Simulation summary

We ran r2SCAN ΔSCF on r2SCAN+rVV10 geometries on a C atom (in C4H11N2Zr; bonded to 2 H, N and Zr, and to Zr of the surface) of the adsorbed product of the step O-Zr(NMe2)3* → O-Zr(NMe2)(NMeCH2)* + HNMe2 (earlier: Zr(NMe2)4 binds at O-H and loses NMe2 as HNMe2) on hydroxylated (-111) surface of monoclinic ZrO2 with 4.5 bridging OH groups per nm² (coverage = 0.75/nm2) (remark: not checked against measurements; the product may have lower forms) and found that its C 1s chemical shift relative to C bonded to 3 H and N in gaseous tetrakis(dimethylamido)zirconium, averaged over 8 such atoms is -2.38 eV, its initial-state part of the C 1s shift (relative to C bonded to 3 H and N in gaseous Zr(NMe2)4, a mean over 8 such atoms) is -0.34 eV and its final-state effect on the C 1s BE shift relative to C bonded to 3 H and N in gaseous Zr(NMe2)4, an average over 8 such atoms is -2.04 eV. We ran r2SCAN+rVV10 on rev-vdW-DF2 geometries on an ordered monolayer of the phosphonic acid C12H27O3P (R-PO(OH)2 → RPO3H* + H*, R = dodecyl, H* on a surface anion) on bare β-Ga2O3(010) (remark: not checked against measurements; the uncoated surface has a lower, rebuilt form; a small difference, which magnifies errors; at one density or more, protons moved, so the layer isn't quite the equation's product; at one density or more, includes a rearrangement of the surface) and found that its reaction energy per additional molecule as coverage goes from 1.46 to 2.91 nm⁻² (negative if favourable) is -4.7 eV and its reaction energy per additional molecule as coverage goes from 2.91 to 4.37 nm⁻² (negative if favourable) is -3.3 eV. When W on In's site next to interstitial O in InGaZnO4 (P2/m) (with its cations ordered, on the In site with 6 O neighbours at a mean 2.19 Å, net spin 1 μB at charge +2 and 0 μB at charge +1, in a metastable form at charge +1) is calculated with DD-r2SCAN (remark: one charge is never the lowest (negative U); such barriers missed their lab check, and real ones can be far lower), the classical e⁻ capture barrier (CCD curve crossing, q_initial = +2) is 0.16 eV, the ΔEb for e⁻ capture (Marcus), initial charge state +2 is 0.12 eV and the Marcus barrier height for hole trapping at the defect with charge +1 is 0.02 eV. When the reaction Mg-O-H* + Ti(OMe)4 → Mg-O-Ti(OMe)3* + MeOH (next cycle's ligand exchange; following O-H* + MgCp2 → O-Mg(C5H5)* + CpH and then O-Mg(C5H5)* + H2O → O-Mg(OH)* + CpH; the grafted Mg is bonded to two O and one OH of the surface) on (101)-oriented alpha-cristobalite SiO2 with a silanol number of 4.9 OH/nm2 (all single silanols) (in-plane supercell area of 1.63 nm²) is calculated with r2SCAN+rVV10 (remark: the starting surface has a lower form), the slab HOMO energy vs. vacuum before reaction is -7.20 eV, the lowest unoccupied energy level of the starting slab with respect to vacuum is -1.58 eV and the out-of-plane dipole moment change per cell from the starting surface to the transition state (outward positive) is 0.76 e Å. When the oxidative addition reaction Rh(Me-amd)(CO)2(g) + PH3(g) → RhH(Me-amd)(PH2)(CO)2(g) (Me-amd: N,N'-dimethylacetamidinate) is calculated with ωB97M-V//ωB97X-D3(BJ) (remark: this method missed its lab check on transition metals' reaction enthalpies), the enthalpy change from reactants to products at 298 K is 10.2 kJ/mol, the Gibbs free energy of reaction at 100 °C and 1 bar is 66.4 kJ/mol, the Gibbs free energy of reaction at 200 °C and 1 bar is 81.8 kJ/mol, the Gibbs free energy of reaction at 300 °C and 1 bar is 97.0 kJ/mol and the Gibbs free energy of reaction at 400 °C and 1 bar is 112.1 kJ/mol. When an ordered monolayer of the thiol C12H23F3S (R-SH → RS* + ½ H2, R = 12,12,12-trifluorododecyl) on pristine (111) facet of Ag (molecular coverage 4.63 nm⁻², 1 per periodic cell) is calculated with rev-vdW-DF2 (remark: not checked against measurements), the bare-surface work function Φ0 is 4.77 eV. We ran RPBE-D3//r2SCAN+rVV10 on adsorbed N2H4 on an unsupported WS2 monolayer (adsorbed without dissociation, 0.72/nm²) (remark: not checked against measurements) and found that its adsorbate binding energy Eb (more negative = stronger binding) is -0.27 eV. When a short-circuited HfN(111)/HfO2(001)/HfN(111) capacitor with a polar Pca2_1 film and Hf-terminated electrodes (film: 8 cation layers, electrodes: rock-salt HfN strained to film, model: abrupt and single-domain, P reference: cubic fluorite, layer numbering: from the interface P points away from) is calculated with r2SCAN+rVV10 (remark: not checked against measurements; the electrode is strained by up to 5.8%), the layer-averaged cation Bader charge (cation layer 7) is 2.65 e and the layer-averaged cation Bader charge (cation layer 8) is 2.01 e. When the reaction Co(tmeda)Cl2* → Co(tmeda)Cl* + Cl* on Si-terminated CoSi2(111) precovered with 8.1 Cl per nm² (1.49 nm² cell, tmeda: tetramethylethylenediamine) is calculated with r2SCAN+rVV10//rev-vdW-DF2 (remark: the same calculation in rev-vdW-DF2 missed its lab check on clean surfaces' barriers; the surface itself rearranges; the barrier may be far too high, as the path may not begin at the reactant's lowest pose; only an estimate, as no saddle converged), the reaction barrier measured from the adsorbed reactant is 2.12 eV. We ran r2SCAN meta-GGA on Si at a Σ = 5 (001) twist boundary in fcc Ir (Ir substitutional site, 1.2 Å off the boundary plane, 1 solute/0.74 nm²) (remark: this method missed its lab check) and found that its energy of the segregated solute minus that of the solute on a substitutional site in bulk Ir is -0.76 eV. We ran r2SCAN meta-GGA on an O atom (bonded to 1 In and 2 Ga; 3.84 Å from the defect) at an O vacancy holding one H (charge +1; as H on metal; the missing O was bonded to 1 In and 2 Ga; nearest metals Ga at 1.8 Å, Ga at 1.9 Å, In at 2.1 Å, Ga at 3.0 Å and Ga at 3.3 Å) in amorphous In-Ga oxide (In:Ga = 1:2) (remark: such values missed their lab check; a learned potential made the glass) and found that its C_Q (e²qQ/h) of ¹⁷O is 5.34 MHz and its quadrupolar asymmetry parameter ηQ is 0.85. We ran GGA-PBEsol on an ordered alloy formed by replacing 1 out of every 8 In atoms with Si in indium(III) phosphide (F-43m, #216) (neutral In7SiP8 supercell, space group F-43m, uniaxial tension along [111], all other stress components relaxed) and found that its true stress in tension at 18.8% strain is 10.9 GPa and its true stress in tension at 20% strain is 9.20 GPa. We ran RPBE on r2SCAN geometries on titanium interstitial in amorphous TiB2 (initially placed in the largest voids and relaxed, averaged over sites) (remark: the same calculation in r2SCAN missed its lab check; a learned potential made the glass; the glass settled further at some sites; single hops understate the barrier to diffusion) and found that its lowest hopping barrier (single jump) is 2.75 eV and its dissolution energy at the saddle point of the lowest-barrier hop, relative to bulk Ti is 1.32 eV. When the gas-phase protolysis Ru(Me-amd)2(CO)2 + H2O2 → Ru(Me-amd)(OOH)(CO)2 + HMe-amd (HMe-amd: N,N'-dimethylacetamidine, Me-amd: N,N'-dimethylacetamidinate) is calculated with transition-state theory with Eckart tunneling on PBE0-D3(BJ)//ωB97X-D3(BJ) (remark: the same calculation in ωB97M-V missed its lab check on rates), the log10 rate constant (cm3 molecule-1 s-1, 100 °C, high-P limit) is -19.4, the log10 rate constant (cm3 molecule-1 s-1, 200 °C, high-P limit) is -18.5, the log10 rate constant (cm3 molecule-1 s-1, 300 °C, high-P limit) is -17.8 and the log10 rate constant (cm3 molecule-1 s-1, 400 °C, high-P limit) is -17.3. When RhCl2* dissociation to RhCl* + Cl* at the (100) surface of rhodium is calculated with RPBE//rev-vdW-DF2, the reaction barrier measured from the adsorbed reactant is 0.06 eV. We ran a mean-field microkinetic model on RPBE//rev-vdW-DF2 (worse than guessing on published processes) on thermal ALD of Mo3Si on Si-terminated Mo3Si(110) from MoH2Cp2, then SiH2Cl2 (doses: 10 Pa for 2 s then 100 Pa for 10 s, with 5 s purges) (remark: this model missed its lab check; growth from the precursor alone may be false; the model has no sink for the precursor's carbon, so any that stays limits growth; some by-products' volatility is assumed; no growth of Mo3Si, with solid SiC favoured; that may be false, as this functional puts deposition too far uphill) and found that its net Si deposition per ALD cycle at 400 °C is 0.0061 atoms/nm². When anatase TiO2 with 1 Zn for Ti and 1 W for Ti in 16 formula units (lowest arrangement found, stress-free, space group Pmm2) is calculated with r2SCAN+rVV10 (remark: not checked against measurements), the ECoN(Zn) is 5.7, the maximum displacement of zinc atoms from their ideal sites is 0.00 angstrom, the average W bond length is 1.905 angstrom, the min. W bond length is 1.857 angstrom, the ECoN(W) is 5.9 and the maximum displacement of tungsten atoms from their ideal sites is 0.04 angstrom. We ran r2SCAN on HSE06 geometries on an oxygen–sulfur defect pair (ON–SN) in zinc-blende boron nitride (charge +1, spin 1/2, about Cs symmetry, nucleus: N with 4 B at 1.53 to 1.58 Å, 4.0 Å from the atom with the most spin) (remark: this charge is never the stable one; the sign means little, as η is near 1) and found that its ¹⁴N nuclear quadrupole coupling constant is -0.42 MHz. We ran r2SCAN meta-GGA on rs-GaN with 12.5 cation% Li and 25 cation% Hf (fully relaxed Ga30Hf12Li6N48 supercell, one special quasi-random structure) (remark: the same calculation in r2SCAN+rVV10 missed its lab check) and found that its energy relative to the wurtzite phase is 314.6 meV per formula unit. When gaseous SiHMe2 (name: hydridodimethylsilicon) is calculated with binary-encounter-Bethe (BEB) theory on G0W0 levels//ωB97X-D3(BJ) (remark: not checked against measurements), the total ionization cross section at an incident electron energy of 50 eV is 10.4 Å², the total ionization cross section at an incident electron energy of 70 eV is 10.6 Å², the total ionization cross section at an incident electron energy of 100 eV is 10.0 Å², the total ionization cross section at an incident electron energy of 200 eV is 7.59 Å², the total ionization cross section at an incident electron energy of 500 eV is 4.29 Å² and the total ionization cross section at an incident electron energy of 1000 eV is 2.56 Å². When a beryllium–vacancy defect pair (BeGa–VGa) in wurtzite gallium(III) nitride (P6_3mc, #186) (charge -2, spin 1, about C1 symmetry, nucleus: Be with 4 N at 1.76 to 1.82 Å, part of the defect, 1.76 Å from the atom with the most spin) is calculated with DD-PBE0 on HSE06 geometries, the isotropic part of the beryllium-9 hyperfine coupling tensor is 2.16 MHz, the ⁹Be anisotropic hyperfine parameter b (A∥ = a + 2b) is -0.58 MHz, the ⁹Be nuclear quadrupolar coupling constant CQ is 0.17 MHz and the ∫(ρ↑ − ρ↓) dV over the atom's Voronoi cell is -0.004 electrons. When an O atom (neighbours Ga at 1.89 Å (which has 4 O), Ga at 1.98 Å (4 O), Ga at 1.98 Å (4 O), In at 2.57 Å (5 O); 2.51 Å from the defect) at an O vacancy (charge +2; the missing O was bonded to 2 In and 1 Ga; nearest metals Ga at 2.2 Å, In at 2.5 Å, In at 2.6 Å, Ga at 3.1 Å and In at 3.4 Å) in amorphous 1:4:1 indium-gallium-zinc oxide is calculated with r2SCAN with half a core hole (remark: such values missed their lab check; a learned potential made the glass), the shift in the O K-edge absorption threshold with respect to the same atom without the defect is -0.67 eV and the defect-induced shift of the same atom's O K-edge absorption centroid is -0.34 eV. When a Hf atom (bonded to 6 O at 1.94 to 2.54 Å and 1 H at 2.10 Å; bonded to the added H; 1.3 Å into the orthorhombic Hf0.5Zr0.5O2 from the interface) at an O vacancy with added H (charge -1; 0.3 Å into the amorphous SiO2 from the interface) in a stack of orthorhombic-phase (100) Hf0.5Zr0.5O2 on top of a-SiO2 is calculated with PBEsol ΔSCF on HSE06 geometries (remark: atoms' shifts narrowly missed their lab check; one small model of the interface; the alloy is an ordered stand-in; atoms move off their sites; the frozen core made Hf's shifts 21% too large in test molecules), the Hf 4f core-level binding energy shift, referenced to the mean line inside orthorhombic Hf0.5Zr0.5O2 without the defect is -0.71 eV, the ground-state part of the Hf 4f core-level binding-energy shift vs. the average line in pristine orthorhombic Hf0.5Zr0.5O2 is -0.63 eV and the final-state contribution to the Hf 4f core-level shift relative to the average line inside defect-free orthorhombic Hf0.5Zr0.5O2 is -0.08 eV. We ran RPBE//r2SCAN+rVV10 on a neutral In atom on Al's site in AlN(000-1) with adsorbed H (0.75 ML H coverage, 1.00 nm² surface cell) (remark: r2SCAN+rVV10 missed its lab check) and found that its segregation energy from the 6th to the 2nd atomic layer, negative if favorable is -0.22 eV and its E(layer 4) − E(layer 6) is -0.12 eV. When Ni substituted at Al sites of the NiAl(110)/wurtzite AlN(000-1) coincidence interface, N-terminated on the AlN side (Al-site antisite (3.0 Å from the interface plane, one per 0.93 nm²), 8:11 commensurate cells, misorientation 12.4°, AlN strains 3.7% and -2.7%) is calculated with r2SCAN meta-GGA (remark: not checked against measurements; an idealized interface, with no sites tried inside the AlN), the energy change on moving the solute from a substitutional site in bulk NiAl to the segregation site is -0.46 eV. We ran r2SCAN with HSE06 band edges on copper at an interstitial site (Cu_i) in zinc-blende ZnS (F-43m, #216) (Δμi = 0 for all elements, relative to the elemental phases) (remark: a lower state may be missing; not checked against measurements) and found that its defect formation energy with EF halfway between the VBM and CBM is 1.52 eV and its preferred defect charge q with the electron chemical potential at mid-gap is 1 e. We ran RPBE//rev-vdW-DF2 on Al(N(CH3)2)2I on Al-terminated D0_23 ZrAl3(110) (remark: the same calculation in rev-vdW-DF2 missed its lab check on binding energies; some starts fell apart, so it may be short-lived) and found that its adsorption free energy in the harmonic approximation at 200 °C and 10 Pa is 0.11 eV, its adsorption free energy in the harmonic approximation at 300 °C and 10 Pa is 0.44 eV and its adsorption free energy in the harmonic approximation at 400 °C and 10 Pa is 0.76 eV. When adsorbed Al(C2H5)2(acac) on NiAl(100) with Al termination (acac: acetylacetonate) is calculated with RPBE//rev-vdW-DF2 (remark: the same calculation in rev-vdW-DF2 missed its lab check), the adsorption energy ΔE_ads (exothermic negative) is -1.12 eV and the E_f (vs. Al(s), CH4(g), H2O(g), H2(g)) is 6.60 eV. We ran PBEsol ΔSCF on HSE06 geometries on a Ga atom (bonded to 5 O at 1.88 to 2.02 Å; bonded to the added O; 0.3 Å into the amorphous InGaZn4O7 from the interface) at interstitial O (charge -2; 0.6 Å into the amorphous Al2O3 from the interface) in a stack of amorphous Al2O3 on an amorphous InGaZn4O7 substrate (remark: atoms' shifts narrowly missed their lab check; one small model of the interface; includes a wider rearrangement of the stack) and found that its Ga 2p binding energy shift with respect to the same atom without the defect is -0.99 eV, its Ga 2p initial-state shift referenced to the same atom without the defect is -1.04 eV and its contribution of final-state screening to the gallium 2p XPS shift compared with the same atom without the defect is 0.05 eV. When the reaction H2O(g) → O(surface) + H2(g) on O-adsorbed NiSi(010) (7.1 atoms/nm² on the bare surface, Pnma setting with b shortest) (surface area of 1.13 nm² per cell) is calculated with rev-vdW-DF2//r2SCAN+rVV10 (remark: not checked against measurements; a rebuilt layer, which a real surface needn't reach; the starting surface has a lower form), the integral reaction energy at this coverage, averaged from zero coverage is -1.34 eV. When the rupture of the Si–N bond of Si(NH2)F2-N(SiH3)2 (a molecular model of silicon nitride) by the OH⁻ anion together with the N(CH3)4⁺ cation in water (3 extra explicit H2O, [preassociated etchant] = 1 M, associative mechanism) is calculated with r2SCAN-D4/SMD//B3LYP-D4 (remark: this method missed its lab check; in ωB97M-V/SMD it lies below a neighboring minimum, so is no barrier from that side), the G(TS3, H transfer) − G(isolated reactants) at 25 °C is -15.2 kJ/mol. When an O atom (neighbours Zn at 1.90 Å (which has 3 O), Zn at 1.94 Å (4 O), Zn at 1.98 Å (4 O), Zn at 2.03 Å (4 O); 3.02 Å from the defect) at an O vacancy (charge 0; the missing O was bonded to 1 In and 3 Zn; nearest metals In at 2.1 Å, Zn at 2.2 Å, Zn at 2.5 Å, Zn at 2.7 Å and Zn at 3.1 Å) in amorphous In-Zn mixed oxide with a molar In-to-Zn ratio of 1:5 (1 eV line broadening, absolute energy scale set by the measured peak of ZnO) is calculated with LAK with a full core hole on r2SCAN geometries (remark: not checked against measurements; a learned potential made the glass; it may ionize in a larger cell), the O K-edge XAS peak cross-section (1st of 2 peaks) is 0.64 Mb and the σ_peak (O K-edge, 2nd of 2 peaks) is 1.04 Mb.